First-principles data

Calculations on S-decorated O vacancy near the interface of amorphous HfO₂ on amorphous In₂O₃ (z = 0.0 Å into amorphous HfO₂, with z = 0 at interface 1) with r2SCAN (remark: one site in one model; one charge is only metastable; the defect moves or rebonds away from this site; includes a wider rearrangement of the stack; an unsure charge correction; its depth differs with its charge; the same calculation in HSE06 missed its lab check) yield a +4/+3 CTL referenced to the VBM of amorphous In₂O₃ of 2.19 eV.